Simulation summary

formula  symmetry  theory  remark  formation energy [eV/atom]
tetragonal Ni6SiS2  I4mm  DFT (r2SCAN)  -  -0.4
monoclinic BaGa4O7  C2/c  hybrid DFT (HSE06)  doubtful: it includes the strain energy of another functional's geometry  -2.2